Computed values

| crystal | case | method | remark | isotropic component of the ¹⁷⁷Hf hyperfine tensor [MHz] | ¹⁷⁷Hf anisotropic hyperfine parameter b (A∥ = a + 2b) [MHz] |
|---|---|---|---|---|---|
| monoclinic HfO2 | pair made of a Cu interstitial defect and N replacing O (Cu_i–N_O), charge +1, spin 1/2, on the O site with 3 Hf at a mean 2.08 Å, about C1 symmetry, nucleus: Hf with 6 O at 2.05 to 2.23 Å and 1 N at 2.14 Å, 2.9 Å from the atom with the most spin | PBEsol on HSE06 geometries | hardly checked against measurements for such a metal; the isotropic part lacks core polarization | -6.08 | -0.18 |